We ran rev-vdW-DF2 on a substitutional Ni atom in the top layer of Al(111) (remark: this method missed its lab check on pure metals) and found that its substitution energy (Ni taken from ferromagnetic solid Ni, Al returned to solid Al) is -0.54 eV and its segregation energy (from the like site 4.7 Å deep, negative if this site is favored) is 0.17 eV.
When a Cl atom (bonded to Si of the surface; Cl-surface Si 2.08 Å) of reacted Cl2 (split into 2 × Cl (on Si)) on Cl/Si(100)-(2×1) (1 ML, one Cl per dimer atom) (surface coverage 0.85 nm⁻²) is calculated with r2SCAN on r2SCAN+rVV10 geometries (remark: other products may be lower), the Bader charge of Cl (ground state) is -0.71 e, the Bader charge of Cl (with the core hole, counting its charge) is -0.02 e and the adsorbate's gain of Bader electrons with the core hole (which overstates the charge transfer) is 0.30.